Simulation summary

PET-OMat-S (machine-learned potential) run on PtCuAsS2 (space group Cmc21), neutral vacant S site (VS) (next to 2 Cu and 2 Pt), 30-atom cell, from the pure elements finished: E_f = 1.72 eV
GGA-PBEsol run on Zr6AlSn (space group Pm-3), neutral vacant Zr site (VZr), 32-atom cell, from the pure elements finished: E_f = 1.99 eV